RuZrPb2O6 [Fm-3m] | RPBE | formation energy per atom: -1.57 eV/atom
Al4PAsSb2 [P3m1] | PBE | formation energy per atom: -0.30 eV/atom
ZrHfSi2O8 [I-4] | PBEsol | formation energy per atom: -3.24 eV/atom
CuScSi2O6 [C2/c] | PBE | formation energy per atom: -2.47 eV/atom
ZnMnSeTe [R-3m] | PBE (remark: doubtful) | formation energy per atom: -0.37 eV/atom
Co3Zr3Ge2Si [P-62m] | PBEsol | formation energy per atom: -0.79 eV/atom
Zr4CoSi [P4/mcc] | PBE | formation energy per atom: -0.48 eV/atom
A-type Y2O3 [P-3m1] | SevenNet-0 (machine-learned potential) | formation energy per atom: -3.52 eV/atom; vs experiment: Y2O3 (C-type, Ia-3): formation enthalpy = -1878.2 kJ/mol (298 K)
InLaSeTe [R3m] | PBEsol | formation energy per atom: -1.15 eV/atom
AlPS4 [I222] | r2SCAN (remark: doubtful: it includes the strain energy of another functional's geometry) | formation energy per atom: -0.71 eV/atom
Cu3AgNb2 [P3m1] | optB86b-vdW | formation energy per atom: 0.22 eV/atom
Co3V9Ge7 [P-6] | PBE | formation energy per atom: -0.25 eV/atom
Mo3Ti2HfN6 [P3m1] | r2SCAN | formation energy per atom: -1.08 eV/atom
Ti2BaSrO6 [Amm2] | PBE | formation energy per atom: -3.15 eV/atom
Mo3WTe8 [Imm2] | LDA (remark: doubtful: it includes the strain energy of another functional's geometry) | formation energy per atom: -0.19 eV/atom
GeSb2Se4 [I-4m2] | rSCAN | formation energy per atom: -0.15 eV/atom